ωB97M-V/SMD//B3LYP-D4 predicts that the aqueous cleavage of the Si-N bond of Si(NHSiH3)2F-NHSiH3 (a cluster model of silicon nitride) by water (helped by HF) (3 further explicit waters, etchant at 1 mol/L, associative path) (remark: this method missed its lab check; the change with temperature is unreliable; another of the molecules may react from a side branch more easily; ωB97M-V's Si-N barriers are far below those from measured etch rates) has an activation free energy at 80 °C (largest rise from the reactants or any earlier minimum) of 70.5 kJ/mol.
ωB97M-V/SMD//B3LYP-D4 gives aqueous-phase scission of the silicon–oxygen bond in Si(OH)₂F-OSiH₃ (a molecular model for SiO₂) by the HF₂⁻ ion (microsolvated by 2 extra waters, 1 mol/L etchant, associative route) (remark: this method missed its lab check; the change with temperature is unreliable; rough, as its top isn't a saddle) an activation free energy at 80 °C (largest rise from the reactants or any earlier minimum) of 39.2 kJ/mol and a log10 of the Eyring rate constant per bond (s⁻¹) at 80 °C and 1 M etchant of 7.1.
ωB97M-V/SMD//B3LYP-D4 gives aqueous Al-As scission with HF as the etching species (AlCl₂(H₂O)-AsH₂ cluster for AlAs) (direct mechanism with no adduct intermediate, 3 additional explicit waters, etchant concentration 1 mol/L) (remark: this method missed its lab check; the change with temperature is unreliable; the metal has fewer neighbors than in many solids, so may react far more easily than its film; the metal may hold too few waters; ωB97M-V's barriers on metals are below measured ones) an activation free energy at 80 °C (largest rise from the reactants or any earlier minimum) of 66.8 kJ/mol and a log10 of the Eyring rate constant per bond (s⁻¹) at 80 °C and 1 M etchant of 3.0.
ωB97M-V/SMD//B3LYP-D4 predicts that aqueous-phase scission of the silicon–nitrogen bond in SiF₃-NHCH₃ (a molecular model for SiCN) by the HF₂⁻ ion (microsolvated by 3 extra waters, 1 mol/L etchant, associative route) (remark: this method missed its lab check; the change with temperature is unreliable; ωB97M-V's Si-N barriers are far below those from measured etch rates) has an activation free energy at 80 °C (largest rise from the reactants or any earlier minimum) of 58.9 kJ/mol and a log10 of the Eyring rate constant per bond (s⁻¹) at 80 °C and 1 M etchant of 4.2.
ωB97M-V/SMD//B3LYP-D4 gives Al–Sb bond oxidation in Al(OH)₂(H₂O)-SbH₂ (AlSb cluster model) by aqueous H₂O₂ (extra explicit H2O: 3, etchant: 1 mol/L, reaction type: multistep oxidation) (remark: this method missed its lab check; the change with temperature is unreliable; the metal has fewer neighbors than in many solids, so may react far more easily than its film; the metal may hold too few waters; ωB97M-V's barriers on metals are below measured ones) an activation free energy at 80 °C (largest rise from the reactants or any earlier minimum) of 47.3 kJ/mol and a log10 of the Eyring rate constant per bond (s⁻¹) at 80 °C and 1 M etchant of 5.9.
ωB97M-V/SMD//B3LYP-D4 gives the aqueous cleavage of the Si-C bond of Si(OH)2-CH2 in the ring Si(OH)2CH2(SiH2CH2) (a cluster model of SiC or SiCO) by water (3 further explicit waters, in pure water, direct path with no adduct) (remark: this method missed its lab check; the change with temperature is unreliable) an activation free energy at 80 °C (largest rise from the reactants or any earlier minimum) of 133.6 kJ/mol, a common logarithm of the transition-state theory (TST) rate per bond per second in pure water at 80 °C of -6.9, an activation free energy at 160 °C (largest rise from the reactants or any earlier minimum) of 148.9 kJ/mol and a common logarithm of the transition-state theory (TST) rate per bond per second in pure water at 160 °C of -5.0.
ωB97M-V/SMD//B3LYP-D4 gives the aqueous cleavage of the Si-Ge bond of Si(GeH3)(OH)F-GeH3 (a cluster model of SiGe) by OH⁻ (3 further explicit waters, etchant at 1 mol/L, associative path) (remark: this method missed its lab check; the change with temperature is unreliable; ωB97M-V's barriers for Ge and SiGe are far above those from measured etch rates) an activation free energy at 80 °C (largest rise from the reactants or any earlier minimum) of 44.9 kJ/mol and a log10 of the Eyring rate constant per bond (s⁻¹) at 80 °C and 1 M etchant of 6.2.
ωB97M-V/SMD//B3LYP-D4 predicts that the aqueous oxidation of the Si-Ge bond of SiH2(GeH3)-GeH3 (a cluster model of SiGe) by H2O2 (4 further explicit waters, etchant at 1 mol/L, one-step oxidation) (remark: this method missed its lab check; the change with temperature is unreliable; ωB97M-V's barriers for Ge and SiGe are far above those from measured etch rates) has an activation free energy at 80 °C (largest rise from the reactants or any earlier minimum) of 139.0 kJ/mol and a log10 of the Eyring rate constant per bond (s⁻¹) at 80 °C and 1 M etchant of -7.7.